Q: What does G0W0@ωB97X-D3(BJ)//ωB97X-D3(BJ) give for gaseous SiH3(iBu) (name: isobutylsilane)?
A: The E$_B$ of occupied level 1 (numbered from the HOMO, degenerate levels grouped) is 10.9 eV, the E$_B$ of occupied level 2 (numbered from the HOMO, degenerate levels grouped) is 11.8 eV, the E$_B$ of occupied level 3 (numbered from the HOMO, degenerate levels grouped) is 12.2 eV, the E$_B$ of occupied level 4 (numbered from the HOMO, degenerate levels grouped) is 12.5 eV, the E$_B$ of occupied level 5 (numbered from the HOMO, degenerate levels grouped) is 12.8 eV and the E$_B$ of occupied level 6 (numbered from the HOMO, degenerate levels grouped) is 13.8 eV.

Q: What does HSE06 on r2SCAN geometries give for InAs (F-43m) with Hg on 6.25% of the In sites (1.1×10²¹ cm⁻³) (periodic array of neutral dopants, at the undoped r2SCAN+rVV10 lattice, no spin-orbit coupling) (remark: not checked against measurements)?
A: The E$_{VBM}$ − E$_F$ (pristine host, rigid bands, equal hole concentration) is 0.295 eV and the rigid-band DOS at E$_F$ of the host at the same p-type carrier concentration is 6e+21 per eV per cm³.

Q: What does r2SCAN meta-GGA give for magnesium atom replacing ruthenium at the Σ3 [1$\bar{1}$0](111) symmetric tilt grain boundary in RuAl of CsCl type (solute on the Ru site 1.2 Å away from the interface plane, boundary area of 0.62 nm² per solute atom) (remark: not checked against measurements)?
A: The energy change on moving the solute from a substitutional site in bulk RuAl to the segregation site is 0.14 eV.

Task: estimate the DFT (PBEsol) result for Zr-for-Al substitution at the Σ5 (310)[001] STGB of θ-CuAl$_2$ (0.91 nm² per solute atom) (remark: not checked against measurements).
Answer: change in Griffith work of interfacial separation per solute atom (Rice-Wang, negative if embrittling), solute at the energetically preferred site on either fracture surface 0.30 eV

Task: estimate the rev-vdW-DF2 result for solid Fe(C9H14P)(C5H5) (C9H14P has SMILES CC(C)(C)[PH+]=C1C=CC=C1) (crystalline molecular solid of P212121 symmetry, 4 formula units per primitive unit cell) (remark: this method missed its lab check on differences between like compounds; this functional's sublimation energies depend on the pseudopotentials).
Answer: sublimation energy at 0 K without ZPE 108.1 kJ/mol, ΔH$_{subl}$ at T = 298 K 103.1 kJ/mol, static sublimation energy without molecular relaxation 109.6 kJ/mol and conformational energy change from the in-crystal to the relaxed gas-phase geometry -1.5 kJ/mol

Task: estimate the CCSD(T)//ωB97X-D3(BJ) result for the gas-phase dissociative electron attachment e⁻ + Ta(NMe2)2 → Ta(NMe2)⁻ + NMe2 (remark: not checked against measurements).
Answer: E$_{th}$ (thermochemical, 0 K) 3.76 eV

Task: estimate the RPBE//rev-vdW-DF2 result for the reaction SiBr3I* → SiBr3* + I* on Si/Ti-terminated C54-TiSi2(131) (axes a < b < c) (remark: an adsorbate has partly split; it probably has a faster way to split; no saddle, as the path falls straight to the products; the top lies below the separated reactants or products).
Answer: maximum energy along the proposed reaction path, relative to the adsorbed reactant -0.02 eV

Task: estimate the RPBE on rescaled r2SCAN geometries result for a freestanding (11$\bar{2}$0) thin film (t = 0.65 nm) of MoP in P$\bar{6}$m2, #187 (slab of 4 atomic layers, ordered H adlayer (5.6 atoms/nm²) on the top surface, 300 K, transport along [0001]) (remark: not checked against measurements; functionals differ widely on its moments).
Answer: G$_{ball}$/W 4.63 G₀/nm, specific ballistic conductance G$_b$/A 0.551 ×10¹⁵ S/m², ratio of ballistic conductance per cross-sectional area to that of the bulk 0.748, conductivity ratio σ/σ$_{bulk}$ assuming equal, constant relaxation times 0.409, majority-spin ballistic conductance fraction G$_{maj}$/(G$_{maj}$ + G$_{min}$) 48 % and ballistic conductance ratio G/G$_{clean}$ (same crystallographic direction) 0.855